PdCoSbAs [Pmm2, no. 25], +2.4% (001) biaxial strain by r2SCAN (remark: doubtful) -> energy relative to the unstrained cell 10.37 meV/atom
Ru2AlKO6 [Imm2, no. 44], +0.5% (001) biaxial strain by PBEsol -> energy relative to the unstrained cell 0.416 meV/atom, mean in-plane stress, positive in tension 1.439 GPa
AuNi3 [Imm2, no. 44], +0.5% (010) biaxial strain by EAM (force field) -> energy relative to the unstrained cell 0.496 meV/atom, mean in-plane stress, positive in tension 1.250 GPa
antiperovskite InCo3N, ε = +2% along [111], all other strain components zero by SevenNet-l3i5 (machine-learned potential) -> energy relative to the unstrained cell 3.362 meV/atom, uniaxial stress, positive in tension 4.612 GPa
silicon [C2/m, no. 12], +0.8% (001) biaxial strain by GFN1-xTB (tight binding) -> energy relative to the unstrained cell 1.115 meV/atom, mean in-plane stress, positive in tension 0.969 GPa
ordered InP0.5Sb0.5 [R3m, no. 160], applied [1-100]–[11-20] shear of +3% by PBEsol -> energy relative to the unstrained cell 1.880 meV/atom, shear stress 0.725 GPa
PtCo6Mn [P4/mmm, no. 123], +1.5% (100) biaxial strain by MACE-MPA-0 (machine-learned potential) -> energy relative to the unstrained cell 3.622 meV/atom, mean in-plane stress, positive in tension 3.139 GPa
ordered In0.75Ga0.25N [Pm, no. 6], applied [010]–[100] shear of +3.6% by LDA -> energy relative to the unstrained cell 3.232 meV/atom, shear stress 2.022 GPa
Sn2Cu3Au3 [Amm2, no. 38], under uniaxial strain of -4.5% in the [010] direction by PET-OMat-S (machine-learned potential) -> energy relative to the unstrained cell 4.102 meV/atom, uniaxial stress, positive in tension -1.236 GPa
Hf5C2N3 [C2/m, no. 12], -4.5% (001) biaxial strain by MACE-MPA-0 (machine-learned potential) -> energy relative to the unstrained cell 102.0 meV/atom, mean in-plane stress, positive in tension -33.28 GPa
MnCdSSe [Cm, no. 8], -1.5% biaxial (001) strain at constant perpendicular cell length by SevenNet-0 (machine-learned potential) -> energy relative to the unstrained cell 3.823 meV/atom, mean in-plane stress, positive in tension -1.602 GPa
ordered Si0.5Ge0.5 [Pmma, no. 51], -2% (100) biaxial strain by PBE -> energy relative to the unstrained cell 9.942 meV/atom, mean in-plane stress, positive in tension -3.661 GPa
WTi [Cmmm, no. 65], +2% biaxial (001) strain at constant perpendicular cell length by PET-OMat-S (machine-learned potential) -> energy relative to the unstrained cell 16.39 meV/atom, mean in-plane stress, positive in tension 7.853 GPa
Ga6P2As3Sb [Cm, no. 8], applied [100]–[010] shear of +4.5% by GFN1-xTB (tight binding) -> energy relative to the unstrained cell 3.977 meV/atom, shear stress 1.169 GPa
TiBi2MgO6 [R-3, no. 148], +3% biaxial (0001) strain at constant perpendicular cell length by PBEsol -> energy relative to the unstrained cell 17.40 meV/atom, mean in-plane stress, positive in tension 7.492 GPa
ordered Ba0.5Sr0.5HfO3 [P4/mmm, no. 123], -2% (100) biaxial strain by PBEsol -> energy relative to the unstrained cell 15.61 meV/atom, mean in-plane stress, positive in tension -9.046 GPa
Hg2La [P6/mmm, no. 191], -3% (0001) biaxial strain by PET-OMat-S (machine-learned potential) -> energy relative to the unstrained cell 13.34 meV/atom, mean in-plane stress, positive in tension -2.612 GPa
cubic titanium(IV) sulfide, +0.75% (001) biaxial strain by PBEsol -> energy relative to the unstrained cell 0.224 meV/atom, mean in-plane stress, positive in tension 0.621 GPa
lithium indium telluride [R3m, no. 160], -1% (0001) biaxial strain by optB88-vdW (remark: doubtful: it includes the strain energy of another functional's geometry) -> energy relative to the unstrained cell 4.377 meV/atom
ilmenite-type MgSnO3 [R-3], -0.5% biaxial strain in the (0001) plane by rigid-ion Morse (force field) -> energy relative to the unstrained cell 0.613 meV/atom, mean in-plane stress, positive in tension -1.755 GPa
AgNiY2Mg [Cmmm, no. 65], +4.5% (100) biaxial strain by PET-OMat-S (machine-learned potential) -> energy relative to the unstrained cell 24.35 meV/atom, mean in-plane stress, positive in tension 3.732 GPa
ReMoS4, nanosheet, in-plane strain: +2.4%, biaxial by SevenNet-0 (machine-learned potential) -> energy relative to the unstrained cell 13.84 meV/atom, mean in-plane stress, positive in tension 2.971 N/m
VMo2Si6 [Fmmm], +1.5% biaxial strain in the (100) plane by MACE-MPA-0 (machine-learned potential) -> energy relative to the unstrained cell 9.846 meV/atom, mean in-plane stress, positive in tension 7.710 GPa
rock-salt lithium chloride, +3% (110) biaxial strain by MACE-MPA-0 (machine-learned potential) -> energy relative to the unstrained cell 7.405 meV/atom, mean in-plane stress, positive in tension 2.160 GPa
HgMg2SeTe2 [P3m1], +2.4% biaxial strain in the (0001) plane, other dimensions held by PBEsol -> energy relative to the unstrained cell 10.28 meV/atom, mean in-plane stress, positive in tension 2.099 GPa
NiZrSi2 [Pmn2_1, no. 31], -0.5% (001) biaxial strain by MACE-MPA-0 (machine-learned potential) -> energy relative to the unstrained cell 0.587 meV/atom, mean in-plane stress, positive in tension -1.307 GPa
stannic oxide [P6_3mc, no. 186], +4.5% biaxial (0001) strain at constant perpendicular cell length by CHGNet 0.3.0+D3(BJ) (machine-learned potential) -> energy relative to the unstrained cell 50.09 meV/atom, mean in-plane stress, positive in tension 12.66 GPa
Sn2CGe [R3m, no. 160], +2.25% biaxial (0001) strain at constant perpendicular cell length by MACE-MPA-0 (machine-learned potential) -> energy relative to the unstrained cell 9.931 meV/atom, mean in-plane stress, positive in tension 2.974 GPa
ordered Cd0.5Zn0.5O [R3m, no. 160], -0.5% (0001) biaxial strain by PBEsol -> energy relative to the unstrained cell 0.393 meV/atom, mean in-plane stress, positive in tension -0.789 GPa
Ca3MnO4 [C2/m], +1% biaxial strain in the (010) plane, other dimensions held by rigid-ion Morse (force field) -> energy relative to the unstrained cell 2.207 meV/atom, mean in-plane stress, positive in tension 2.664 GPa
SiO2 [P3121], +3.6% biaxial strain in the (0001) plane by PBE+D3 -> energy relative to the unstrained cell 9.023 meV/atom, mean in-plane stress, positive in tension 2.972 GPa
PbSnGe2Si16 [Pm, no. 6], +4.5% (001) biaxial strain by PBE -> energy relative to the unstrained cell 43.22 meV/atom, mean in-plane stress, positive in tension 6.429 GPa